Calculated properties

## AuAg2Te2 (C2/m), +2.4% biaxial strain in the (010) plane
GGA-PBEsol results
lattice strain perpendicular to the (010) planes: -1.919 %